Simulation summary

B2 C1 Er1 Rh2 in I4/mmm was studied in r2SCAN, where its electrons per atom (filled shells, Er 5d) equals 1.7, its band centre from the Fermi level (filled shells, Er 5d) equals -3.35 eV, its electrons per atom (filled shells, Rh 4d) equals 8.2, its band centre from the Fermi level (filled shells, Rh 4d) equals -2.75 eV, its electrons per atom (filled shells, B 2p) equals 2.4 and its band centre from the Fermi level (filled shells, B 2p) equals -4.65 eV.